Computed values

LaO6Pb2Ta in Amm2 by PBE → volume 18.7 A^3/atom
CuLi3O3 in P4_2/mnm, (001) in-plane biaxial strain of +1.5% by PBE → volume 10.1 A^3/atom
CoRu in Pm-3m by r2SCAN (remark: doubtful) → volume 13.2 A^3/atom
AsGa2InP2 in I-4m2 by GFN1-xTB (tight binding) → volume 23.7 A^3/atom
Cu3Sb4V2 in P6_3/mmc by RPBE → volume 19.7 A^3/atom
Al3Ga2N6Sc in P3m1 by PBE → volume 11.7 A^3/atom
NbP in P6_3/mmc, starting prototype: wurtzite by PET-OMat-S (machine-learned potential) → volume 19.6 A^3/atom
Sn4SiGe3 in P3m1, +1.5% biaxial strain in the (0001) plane by PET-MAD-S 1.6 (machine-learned potential) → volume 29.4 A^3/atom